Computed values

## In3BN3P in P3m1
N12 results
lowest optical phonon at the zone centre (negative if imaginary): 59.11 cm⁻¹

## FrRbAg2Te2 in P-3m1, +1.12% shear, axes [11-20] and [1-100]
HISS results
lowest optical phonon at the zone centre (negative if imaginary): 33.76 cm⁻¹

## Lu2Hf2O7 in C2/m
r2SCAN+D3(BJ)-ATM results
lowest optical phonon at the zone centre (negative if imaginary): 55.51 cm⁻¹
mean electronic relative permittivity: 3.502
long-wavelength refractive index (mean over directions): 1.871

## Ni2PtCo in P4/mmm
HSE06 hybrid DFT results
remark: doubtful: the cell isn't fully relaxed
lowest optical phonon at the zone centre (negative if imaginary): 145.7 cm⁻¹

## Rb2Ag2SeTe in P-6m2, -3% biaxial strain in (10-10), no Poisson relaxation
HSE06 hybrid DFT results
lowest optical phonon at the zone centre (negative if imaginary): 41.00 cm⁻¹

## Cu2ZnSiSSe3 in Cm, -0.8% biaxial strain in the (001) plane
r2SCAN meta-GGA results
lowest optical phonon at the zone centre (negative if imaginary): 68.50 cm⁻¹

## D022 TaNi3 in I4/mmm, (100) plane strained biaxially by +1.2%
DFT (PBEsol) results
lowest optical phonon at the zone centre (negative if imaginary): 159.6 cm⁻¹

## Mg2CdZnSe4 in P-4m2, (110) plane strained biaxially by -2%
r2SCAN meta-GGA results
lowest optical phonon at the zone centre (negative if imaginary): 42.43 cm⁻¹
mean electronic relative permittivity: 5.221
long-wavelength refractive index (mean over directions): 2.285

## Ga3PAs2 in Cmc21
DFT (PBEsol) results
lowest optical phonon at the zone centre (negative if imaginary): 59.57 cm⁻¹
mean lattice thermal conductivity at 300 K: 28.36 W/(m K)
mean lattice thermal conductivity at 300 K with a single isotope of each element: 28.84 W/(m K)

## alpha-SnO, [110] axis strained uniaxially by -2%
optB88-vdW results
lowest optical phonon at the zone centre (negative if imaginary): 105.7 cm⁻¹

## Tl2CaGeS4 in I-42m
PET-MAD-S 1.6 (machine-learned potential) results
lowest optical phonon at the zone centre (negative if imaginary): 25.58 cm⁻¹

## Bi4Te3 in R-3m
GFN1-xTB (tight binding) results
lowest optical phonon at the zone centre (negative if imaginary): 16.82 cm⁻¹